Calculated properties

formula, system, theory, remark, result
(010)-oriented monoclinic HfO2 between two (001)-oriented TiN electrodes with O added at an areal density of 3.7 nm⁻², O atom (bonded to 1 Ti at 1.70 Å and 1 Mg at 1.96 Å with an angle of 127°; bonded to the added Mg; 2.0 Å into the monoclinic HfO2(010) from the electrode's outer plane) at Mg on Hf's site (3.2 Å into the monoclinic HfO2(010) from the electrode's outer plane) in a stack, LAK ΔSCF on r2SCAN geometries, atoms' shifts narrowly missed their lab check; one small model of the interface; the shift's zero is unsure by a few tenths of an eV, O 1s core-level shift relative to the mean binding energy 3 to 5.5 Å from the metal in defect-free monoclinic HfO2(010) -1.44 eV
a-InGaZnO (In:Ga:Zn = 3:1:2), "O atom (neighbours Zn at 1.93 Å (which has 5 O), In at 2.10 Å (6 O), In at 2.16 Å (5 O), In at 2.21 Å (5 O)), pristine structure from quench run 3", HSE06 ΔSCF on r2SCAN geometries, not checked against measurements; a learned potential made the glass, O 1s core-level binding energy shift relative to the O average in the defect-free film -0.31 eV
bare α-Al2O3(0001), "O atom (in C2H3O2; bonded to C, and to Al of the surface) of reacted acetic acid (split into C2H3O2 (on Al) and H (on O)), coverage 0.73 per nm²", r2SCAN ΔSCF on r2SCAN+rVV10 geometries, not checked against measurements; other products may be lower, O 1s BE shift (reference: O attached to C in AcOH vapor) -0.60 eV; ΔBE_initial(O 1s) vs. O bonded to C in AcOH(g) 0.55 eV; final-state contribution to the O 1s core-level shift relative to O bonded to C in gas-phase AcOH -1.15 eV
low-density a-InGaZnO4 model with ρ = 4.75 g·cm⁻³, "O atom (of a hydroxyl; neighbours Ga at 1.97 Å (which has 4 O), In at 2.14 Å (5 O), Zn at 2.47 Å (4 O); H at 0.981 Å; 0.98 Å from the defect) at interstitial H (charge +1; as a hydroxyl; nearest metals Ga at 2.4 Å, In at 2.7 Å, Zn at 2.9 Å, In at 2.9 Å and Zn at 3.2 Å)", LAK ΔSCF on r2SCAN geometries, "a learned potential made the glass; without the cell's charged background, about 0.2 eV higher per unit of positive charge", O 1s core-level binding energy shift relative to the O average in the defect-free film 2.19 eV
(111)-oriented TiN with O on every N site of the next growth layer and H attached to one of every three such O atoms, "O atom (in CH3O3S, which has no bond to the surface; bonded to S; accepting an H bond from O; one of 3 alike) of reacted MeSO3H (split into CH3O3S (with no bond to the surface) and H (on O)), at a coverage of 1.08/nm²", RPBE ΔSCF on r2SCAN+rVV10 geometries, not checked against measurements; an idealized termination; other products may be lower; the hole is probably overscreened in this small cell, "core-level O 1s binding-energy shift (relative to O bonded to S in gaseous MeSO3H, after adding the adsorbate-free surface's work function) -3.03 eV"
a-InGaZnO (In:Ga:Zn = 2:1:1), "O atom (neighbours In at 2.09 Å (which has 5 O), In at 2.13 Å (4 O), In at 2.29 Å (6 O), In at 2.30 Å (6 O); 2.55 Å from the defect) at an O vacancy (charge +2; the missing O was bonded to 3 In; nearest metals In at 2.2 Å, In at 2.5 Å, Ga at 2.7 Å, Zn at 2.7 Å and Zn at 2.8 Å)", HSE06 ΔSCF on r2SCAN geometries, "not checked against measurements; a learned potential made the glass; includes a lasting rearrangement of the glass; without the cell's charged background, about 0.2 eV higher per unit of positive charge", O 1s core-level binding energy shift relative to the O average in the defect-free film 0.64 eV
bilayer model 2 of a-SiO2 on top of a-InGaZnO4, O atom (bonded to 1 Si at 1.65 Å and 2 Zn at 1.87 to 2.08 Å; 0.1 Å into the amorphous InGaZnO4 from the interface) in a stack, HSE06 ΔSCF, atoms' shifts narrowly missed their lab check; one small model of the interface, "O 1s core-electron binding energy shift (ΔCEBE), with the a-InGaZnO4 interior average set to zero 1.48 eV"
amorphous HfO2 film on a monolayer of MoS2, O atom (bonded to 1 O at 1.44 Å and 1 Hf at 2.02 Å with an angle of 107°; 0.0 Å from the defect's centre; 2.4 Å into the amorphous HfO2 from the interface) at an O dangling bond (backed by one Hf) (charge +1; 2.4 Å into the amorphous HfO2 from the interface) in a stack, r2SCAN ΔSCF on HSE06+D3(BJ) geometries, atoms' shifts narrowly missed their lab check; one small model of the interface; atoms move off their sites, "O 1s BE shift (reference: mean peak position inside the amorphous HfO2, defect absent) 1.71 eV"
a-InGaZnO (In:Ga:Zn = 1:2:1), "O atom (neighbours Ga at 1.82 Å (which has 4 O), Ga at 1.96 Å (6 O), Zn at 1.97 Å (5 O)), pristine structure from quench run 3", HSE06 ΔSCF on r2SCAN geometries, not checked against measurements; a learned potential made the glass, O 1s core-level binding energy shift relative to the O average in the defect-free film -0.08 eV
SiO2 on (001)-oriented Si, O atom (bonded to 2 Si at 1.62 to 1.63 Å with an angle of 148°; 2.0 Å from the defect's centre; 0.7 Å into the Si from the interface) at a Si dangling bond (backed by two Si and one O) with added F (charge 0; 0.7 Å into the Si from the interface) in a stack, PBEsol ΔSCF on HSE06 geometries, atoms' shifts narrowly missed their lab check; one small model of the interface, defect-induced shift in the O 1s binding energy of the same atom 0.15 eV; initial-state contribution to the O 1s core-level shift relative to the same atom without the defect 0.12 eV; final-state (screening) contribution to the O 1s binding energy shift relative to the same atom in the defect-free structure 0.03 eV
cassiterite (SnO2), "Ga_Sn-V_O, charge +1, atom: O with 1 Ga at 1.98 Å and 2 Sn at 2.06 to 2.07 Å, 2.0 Å from the defect", HSE06 ΔSCF on r2SCAN geometries, such values missed their lab check, ΔEB(O 1s) relative to the perfect crystal 0.03 eV
"Ru(0001)-p(2×2)-O (θ = 1/4, hcp sites)", "O atom (bonded to C and Si, and to Ru of the surface; one of 2 alike) of intact adsorbed Si(OEt)4, at a coverage of 0.99/nm²", RPBE ΔSCF on r2SCAN+rVV10 geometries, not checked against measurements, "core-level O 1s binding-energy shift (relative to O bonded to C and Si in gaseous Si(OEt)4, after adding the adsorbate-free surface's work function) -0.03 eV"
bilayer of a-HfO2 on top of a-In3GaZn2O8, "O atom (bonded to 1 H at 0.99 Å, 1 Ga at 2.08 Å, 1 In at 2.27 Å and 1 Hf at 2.33 Å; bonded to the added H; 2.0 Å into the amorphous In3GaZn2O8 from the interface) at N on O's site with added H (charge +3; spin moment 1 μB; 1.8 Å into the amorphous In3GaZn2O8 from the interface) in a stack", HSE06 ΔSCF, atoms' shifts narrowly missed their lab check; one small model of the interface; the mean of any spin-split line; includes a wider rearrangement of the stack; atoms move off their sites; a lower structure may be missing, defect-induced shift in the O 1s binding energy of the same atom 2.29 eV
"silanol-terminated SiO2 (α-cristobalite, (101) face) with 4.9 single ≡Si–OH sites per nm²", "O atom (in Cl3H2HfO3Ti; bonded to H and Hf; accepting an H bond from O) of the adsorbed product of the step Hf-O-H* + TiCl4 → Hf-O-TiCl3* + HCl (earlier: HfCl4 binds at O-H and loses Cl as HCl, then H2O replaces the grafted group's Cl with OH, releasing HCl (three times)), at a coverage of 0.61/nm²", PBEsol ΔSCF on r2SCAN+rVV10 geometries, not checked against measurements; the product may have lower forms, shift in O 1s core ionisation energy relative to oxygen attached to 2 H in H2O gas -1.72 eV
bare Ir(111), "O atom (bonded to 3 Ir of the surface) of reacted RuO4 (split into O3Ru (on Ir) and O (on Ir)), coverage 0.98 per nm²", PBEsol ΔSCF on r2SCAN+rVV10 geometries, not checked against measurements; other products may be lower, O 1s binding energy plus the adsorbate-free surface's work function minus the 1s binding energy of O bonded to Ru in gaseous RuO4 -3.25 eV
amorphous ternary oxide containing indium and zinc in a mole ratio of 1 to 1, "O atom (neighbours Zn at 1.89 Å (which has 4 O), Zn at 1.98 Å (4 O), In at 2.04 Å (6 O), In at 2.15 Å (6 O)), pristine structure from quench run 4", LAK ΔSCF on r2SCAN geometries, not checked against measurements; a learned potential made the glass, O 1s core-level binding energy shift relative to the O average in the defect-free film 0.43 eV